Calculated properties

| Compound | Symmetry | Case | Theory | Remark | ΔE_sub [eV] |
|---|---|---|---|---|---|
| CaAs2 | Pnma | Te_{As} center (7-fold site), 1 in 16 | LDA | doubtful: it includes the strain energy of another functional's geometry | 0.34 |
| RuZnSn4 | I4/mcm | Cu substituting for Ru, 1 in 4 | r2SCAN | doubtful | 2.40 |